Computed values

Task: estimate the r2SCAN+rVV10 result for a surface Ti atom (bonded to 8 Si, and to Cl of the adsorbate; 0.1 Å above the adsorbate-free surface's top heavy atom; one of 2 alike) beside intact adsorbed ZrCl4 on TiSi2(001) (Strukturbericht C54, clean surface) (coverage 0.64 per nm²) (remark: the thin slab distorts; the surface is metastable, as it has a lower form; partly dissociated, with a bond stretched by over 18%).
Answer: shortest Ti–Si bond length 2.60 Å, d_max(Ti–Si) 2.85 Å and Ti–Cl bond length to the adsorbate 2.64 Å